Crystal  Case  Theory  Remark  Result
adsorbed RuO₄ on Ru(0001) with preadsorbed O at 5.9 atoms/nm²  A = 1.02 nm²  rev-vdW-DF2  this method missed its lab check on clean surfaces; a bond is so stretched that an adsorbate may be little more than its pieces; an adsorbed state may be short-lived; a ligand has nearly left the adsorbed molecule; it may split as it lands  change in adsorption energy relative to the clean surface (positive = weaker binding) 1.24 eV
rock salt ZnO with Cd on 8.33% of the cation sites  stress-free, one quasi-random Zn44Cd4O48 cell  GGA-PBEsol  the same calculation in r2SCAN+rVV10 missed its lab check  ΔE vs. wurtzite (B4) 213.6 meV per formula unit
InGaZnO₄ quenched into the amorphous state at 270 K ps⁻¹  O atom (bonded to 1 In, 1 Ga and 2 Zn; 3.48 Å from the defect) at interstitial H (charge -1; as a hydroxyl; nearest metals Ga at 2.3 Å, Ga at 2.6 Å, In at 2.9 Å, Ga at 2.9 Å and Zn at 3.0 Å)  HSE06 on r2SCAN geometries  such values missed their lab check; a learned potential made the glass; metals trap two of the electrons, and in HSE06 such forms are almost never as stable as charge +1; includes a lasting rearrangement of the glass  ¹⁷O C_Q 2.53 MHz
clean copper (100) versus OH-terminated amorphous SiO₂ (4.1 OH/nm²)  initial uptake of HfCl4 after the inhibitor aniline (100 Pa; a full layer wherever it stays), at 10 Pa precursor  transition-state theory on r2SCAN+rVV10 (no better than guessing on published processes)  this method missed its lab check on sticking probabilities; first steps on ideal surfaces, not a film's selectivity; one patch of a glass that a learned potential made; the limits are for a further step that takes 1 s or no time; the slab has a lower form; this approach missed its lab check on selectivity; uptake on Cu(100) may be too high  lower limit of log_10[R_uptake(Cu(100))/R_uptake(SiO₂)] at 150 °C -10.6; lower limit of log_10[R_uptake(Cu(100))/R_uptake(SiO₂)] at 250 °C -11.6; lower limit of log_10[R_uptake(Cu(100))/R_uptake(SiO₂)] at 350 °C -12.3; maximum log10 ratio of uptake rates, Cu(100) over SiO₂, at 150 °C (upper bound) -4.2; maximum log10 ratio of uptake rates, Cu(100) over SiO₂, at 250 °C (upper bound) -4.1; maximum log10 ratio of uptake rates, Cu(100) over SiO₂, at 350 °C (upper bound) -4.0
a-Al₂O₃ with a surface OH coverage of 7.2 per nm²  isopropanol adsorbed, supercell area of 1.11 nm²  ωB97M-V//r2SCAN+rVV10  not checked against measurements; one patch of a glass that a learned potential made; the slab has a lower form  molecular adsorption energy (negative if bound) -1.26 eV
gaseous WF5(OEt)  name: ethoxopentafluorotungsten  ωB97X-D3(BJ)  -  min. W-F distance (centre to ligand) 1.847 Å; center-to-ligand d_max(W–F) 1.862 Å; tungsten–oxygen distance 1.807 Å; F-W-F bond angle (min.) 86 deg; widest F–W–F angle 178 deg; narrowest F–W–O angle 87 deg
fcc Ir  niobium substitutional (Nb_Ir)  GGA-PBEsol  this method missed its lab check  hydrostatic strain-induced shift in formation energy at ΔV/V = -1.5% 94 meV; hydrostatic strain-induced shift in formation energy at ΔV/V = +1.5% -93 meV; change in defect formation energy at -2% biaxial strain in the (111) plane 192 meV; change in defect formation energy at +2% biaxial strain in the (111) plane -180 meV; change in defect formation energy at -1% strain under uniaxial stress along [100] 26 meV; change in defect formation energy at +1% strain under uniaxial stress along [100] -28 meV
the gas-phase reaction BiH2(SH) → BiH + H2S  -  transition-state theory on PBE0-D3(BJ)  not checked against measurements; the products need a change of spin  log10[k∞(200 °C)/s⁻¹] 0.3; log10[k∞(300 °C)/s⁻¹] 2.6; log10[k∞(400 °C)/s⁻¹] 4.2
cubic Dy₂O₃  chlorine dopant on an oxygen site (Cl_O)  r2SCAN meta-GGA  -  Bader charge of the Cl atom in charge state +1 -0.75 e
gas-phase reaction W(C2Me2)(CO)5 → W(CO)5 + butyne  C2Me2: 2-butyne, butyne: 2-butyne  a collision-limit estimate on CCSD(T)//PBE0-D3(BJ)  not checked against measurements  log10 of the upper limit to the high-pressure-limit rate constant (s⁻¹) at 200 °C 3.6; log10 of the upper limit to the high-pressure-limit rate constant (s⁻¹) at 300 °C 6.1; log10 of the upper limit to the high-pressure-limit rate constant (s⁻¹) at 400 °C 7.8
organosilicate glass (SiCOH) with CH3/Si = 1 (Si₂₂C₂₂O₃₃H₆₆ model)  one CO2 molecule, at the bottleneck of one simulation cell, centered 1.13 Å from the nearest atom of the unperturbed glass, shortest guest–host contact O···H 2.30 Å  rev-vdW-DF2 on r2SCAN+rVV10 geometries  not checked against measurements; the glass is a bond-switching model  permeation barrier (highest point on the lowest-barrier path through the glass, relative to the free gas) 0.58 eV; Ea for diffusion (highest transition state on the easiest route through the glass vs. the most stable site) 0.86 eV
Me2NSiH3 on a clean Co(0001) surface  undissociated, 1.19 molecules/nm²  vdW-DF2  partly dissociated, with a bond stretched by over 18%; at best metastable, as a reacted form is lower in r2SCAN+rVV10  shortest Si(adsorbate)-Co(surface) bond length 2.31 Å